Task: estimate the r2SCAN+rVV10 result for Sc-doped BaZrO3 perovskite with 1 Sc on Zr sites and 1 interstitial hydrogen per 8 f.u. (most stable configuration found, stress-free, Pm symmetry, pseudocubic setting (a ≤ b ≤ c)) (remark: this method missed its lab check).
Answer: soft phonon frequency for polarization along a 116 cm-1, b-axis soft-mode frequency 108 cm-1, ω_soft (E ∥ c) 123 cm-1, a-axis soft-mode contribution normalized to the a-axis ionic dielectric constant 0.29, soft-mode fraction of the ionic dielectric constant along b 0.36 and relative contribution of the soft mode to the lattice dielectric constant along c 0.12

Task: estimate the HISS result for an interstitial Ni atom in monoclinic hafnium oxide (P21/c) (spin-polarized, total moment 0 μB at charge state +2 and 1 μB at charge state +1) (remark: a lower electronic state was found; the host also self-traps holes; such barriers missed their lab check, and real ones can be far lower).
Answer: hole capture barrier Eb (classical, CCD, initial charge state q = +1) 0.57 eV and nonradiative hole capture barrier in the Marcus approximation, charge state +1 before capture 0.52 eV